bixbyite indium oxide, carbon-for-oxygen substitution, charge +4, atom: C with 2 O at 1.29 to 1.30 Å and 1 In at 2.28 Å, part of the defect
functional: DFT (r2SCAN)
remark: metastable, as the same atoms form a lower defect
Bader charge of C (ground state): 1.20 e